DFT results

## SbMnO3 [No. 194]
PBE results
DOS within ~0.2 eV of EF: 0.107 states/eV per atom
spin polarisation near the Fermi level: 86.81 %
largest local spin magnetic moment μ_spin: 3.918 μB

## MgZn4O5 [R3m], -1% biaxial strain in the (10-10) plane
PBEsol results
electron effective mass: 0.17 m0

## GeSi4C4Sn [No. 156]
PET-OMat-S (machine-learned potential) results
volume per atom: 13.4 A^3/atom

## stishovite (silica)
PBE results
E_form: -2.62 eV atom⁻¹
experiment: formation enthalpy -874.4 kJ/mol (stishovite, 298 K)

## TaNbRu2 [P4/mmm]
PBEsol results
remark: without LO-TO splitting
ω_max(Γ): 205 1/cm

## InGa3P2As2 [No. 25], biaxially strained by -0.5% in the (001) plane
GLLB-SC results
electron effective mass: 0.08 m0

## HfZrO4 (HZO) [No. 59]
PBE results
calculated bandgap: 4.29 eV

## Hf2ZrGeO8 [No. 160]
r2SCAN+D3(BJ)-ATM results
harmonic mean of the directional hole effective masses: 1.097 m0